crystal  symmetry  system  functional  remark  result
amorphous WO3 with 4.1 OH per nm² (a model of tungsten's native oxide)  -  reaction [C2H3O2]* + Ru(tmm)(CO)3 → [C2H3O2]Ru(tmm)(CO)2* + CO (Ru(tmm)(CO)3 = tricarbonyl(trimethylenemethane)ruthenium) at a full inhibitor layer of acetic acid (bound by AcOH + OH* → C2H3O2* + H2O; 3.4 per nm²), less one molecule per cell,, 1.46 nm² cell, gas at 10 Pa  transition-state theory on optB88-vdW//r2SCAN+rVV10  not checked against measurements; an unconfirmed saddle; one patch of a glass that a learned potential made; with estimated vibrations  log k (base 10, k in s⁻¹) for the surface reaction from the adsorbed state at 250 °C -5.9
pristine bixbyite Sc$_2$O$_3$(111) surface  -  top Sc atom (originally bonded to 5 O) carrying 2 HCOO (the surface has 2 H on its O atoms), lateral cell area of 1.67 nm²  r2SCAN+rVV10  a state may be metastable  Bader atomic charge of Sc 2.05 e; sum of the Bader charges of the ligands -1.62 e; outward movement of the Sc atom 0.02 Å; length of the shortest bond between Sc and a surface atom 1.92 Å; number of bonds anchoring the scandium atom to the surface that remain 3
wurtzite GaN containing 16.7 at.% lutetium relative to total cations  -  zero pressure, one Ga$_{40}$Lu$_8$N$_{48}$ SQS  LDA  not checked against measurements  static relative permittivity ε$_r$ normal to c at constant strain 10.27; ε$_∥$(0) for E ∥ c at fixed strain 11.88
the gas-phase abstraction MoH2Cp2 + CH3 → MoHCp2 + CH4  -  -  ωB97X-D3(BJ)  -  ΔS$_{rxn}$ at 298 K and 1 bar 1.3 J/(mol K); reaction zero-point energy change ΔE$_{ZPE}$ 14.2 kJ mol⁻¹
gaseous HfBr(NMe2)⁺  -  doublet, cation of: bromo(dimethylamido)hafnium  ωB97X-D3(BJ)  -  Hf–Br distance 2.404 Å; Hf–N distance 1.932 Å; Br–Hf–N angle 110 degrees
aqueous conversion of [Zn(CN)(H2O)5]⁺ (octahedral, singlet, ligand bound by 1 C) to [Zn(CN)(H2O)4]⁺ (trigonal bipyramidal, singlet, ligand bound by 1 C)  -  balanced by liquid water; ligand, in any protonation state: cyanide  PBE0-D3(BJ)/SMD//B3LYP-D4 with no outer waters  not checked against measurements  ΔG⦵ at 25 °C -6.1 kJ mol⁻¹
slab model of the tetragonal Hf$_{0.5}$Zr$_{0.5}$O$_2$ (101) surface (P42/nmc, free-standing, 8 cation layers)  -  Miller indices referred to a 3.6 × 3.6 × 5.2 Å cell, alternating Hf and Zr planes, 4 O each replaced by 2 F per surface per 45 Å² cell  one-shot HSE06 on r2SCAN+rVV10 orbitals and geometries  not checked against measurements; the film left that phase as it relaxed, and what it became depends on the search  surface excess energy per unit area, averaged over the top and bottom surfaces and referenced to the crystal and free HF and H$_2$O at 0 K -1.173 J/m²; energy with respect to the bulk monoclinic (P21/c) phase and isolated HF and H$_2$O molecules at 0 K -80.4 meV per cation; reaction energy relative to the bare film per O replaced by 2 F, consuming HF and releasing H$_2$O (negative if favorable) -1.654 eV
reaction Ti(N(CH3)2)2* → Ti(N(CH3)2)* + N(CH3)2* on N/Ti-terminated TiN(100)  -  -  rev-vdW-DF2  this method missed its lab check  activation energy from the adsorbed reactant 2.10 eV
amorphous In-Ga-Zn-O (In:Ga:Zn = 10:1:1)  -  12 O atoms (those within 4 Å of the defect) at interstitial H (charge -1; as H on metal; nearest metals In at 1.8 Å, In at 2.1 Å, In at 2.8 Å, In at 2.8 Å and In at 2.8 Å)  r²SCAN  not checked against measurements; a learned potential made the glass; usually not the lowest form at this charge; without the cell's charged background, about 0.2 eV higher per unit of positive charge  mean O 1s ΔBE (initial state, same atoms, defective minus defect-free) -0.15 eV
the reaction SiClI2* → SiClI* + I* on Si/Ti-terminated C54-TiSi2(131) (axes a < b < c)  -  -  RPBE//rev-vdW-DF2  not checked against measurements  energy of reaction with all species adsorbed separately -1.13 eV
pristine InAs(110) surface  -  reaction HfCl4 → HfCl3* + Cl* (dissociative adsorption), 1.57 nm² slab cell  HSE06-D3(BJ)//r2SCAN+rVV10  r2SCAN+rVV10 missed its lab check on barriers  activation energy from the adsorbed state 0.50 eV; TS energy vs. separated reactants -1.04 eV; ΔE‡_rev 0.13 eV; overall activation energy, largest rise from any state to a later one 0.50 eV
clean InP(110)  -  reaction Si2H6(g) → SiH3* + SiH3* (dissociative adsorption; SiH3 goes to the In atom and SiH3 to the P atom) at two top atoms that surface each other across a trough (bare In and bare P), 1.47 nm² cell  HSE06-D3(BJ)//r2SCAN+rVV10  not checked against measurements  binding energy of the reactant to the surface (negative if bound) -0.81 eV; energy of reaction from isolated reactants to product -0.86 eV
TiO$_2$:In,Cl (rutile, 1 In_Ti + 1 Cl_O in 8 f.u.)  -  lowest-energy configuration found, relaxed to zero stress, space group Cm, parent rutile axes with a ≤ b  r2SCAN+rVV10  not checked against measurements; the cell is polar, so this may be a frozen ferroelectric's response; undoped rutile TiO2 comes out much too soft; includes local shifts around the defects  formal-charge ionic polarization 18.0 μC/cm2
NiSi  Pnma  randomly placed Ge atoms on Si sites, 6.2 per 100 lattice sites, or 12% of the Si sites  GGA-PBEsol  -  typical d$_{NN}$(Ge–Ge) 3.19 Å; typical nearest-neighbor distance from Ge to Si 2.71 Å; typical nearest-neighbor distance from Ge to Ni 2.32 Å; typical d$_{NN}$(Si–Si) 2.65 Å; typical nearest-neighbor distance from Si to Ni 2.27 Å; typical d$_{NN}$(Ni–Ni) 2.64 Å
amorphous Ga-Zn oxide (Ga:Zn = 1:5)  -  O atom (neighbours Zn at 1.91 Å (which has 4 O), Zn at 1.95 Å (4 O), Zn at 2.00 Å (4 O), Ga at 2.08 Å (5 O)), defect-free, quenched sample 1  HSE06 ΔSCF on r2SCAN geometries  not checked against measurements; a learned potential made the glass  core-electron binding energy shift ΔCEBE of O 1s from the O mean in the defect-free film -0.31 eV
aqueous conversion of C4H3O4⁻ (singlet, protonated at carboxyl O) to C4H3O4⁻ (singlet, closed by a hydrogen bond from an acidic OH to another of its oxygens, protonated at carboxyl O)  -  ligand, in any protonation state: maleate  PBE0-D3(BJ)/SMD//B3LYP-D4 with no outer waters  not checked against measurements  ΔG⦵ at 25 °C -29.3 kJ mol⁻¹